DFT results

Task: estimate the r2SCAN meta-GGA result for a Ga atom (bonded to 4 O; to 5 O without the defect; 2.05 Å from the defect) at an O vacancy holding one H (charge -1; as H on metal; the missing O was bonded to 2 Ga and 1 Zn; nearest metals Zn at 1.4 Å, Ga at 1.4 Å, Ga at 2.0 Å, Zn at 3.4 Å and Zn at 3.7 Å) in melt-quenched amorphous InGaZnO<sub>4</sub> (quench rate 3 K/ps) (remark: such values missed their lab check; a learned potential made the glass; it may ionize in a larger cell; metals trap two of the electrons, and in HSE06 such forms are almost never as stable as charge +1).
Answer: ⁷¹Ga QCC (C_Q) -26.3 MHz and asymmetry η<sub>Q</sub> of the quadrupole coupling tensor 0.48